{"formula": "cubic In2O3", "case": "C–C defect pair (C(O)–C(O)), charge +4, C1 symmetry, local vibrational mode: the 3rd highest of 6 found about its light atoms", "xc": "r2SCAN meta-GGA", "remark": "further local modes may be missing", "proportion of the vibrational mode's kinetic energy carried by an O neighbour 1.34 Å away from the C of the defect (greater share of 2 such neighbours)": 0.34, "kinetic energy distribution (KED) fraction for the more weakly contributing of 2 O atoms located 1.34 Å from the defect C": 0.31, "fractional contribution to the mode's kinetic energy from the defect's carbon atom nearest to carbon": 0.29, "mode KE fraction carried by the defect C closest to O": 0.05, "angle of the motion from a ⟨111⟩ direction (for the defect's C nearest to C) [degrees]": 18}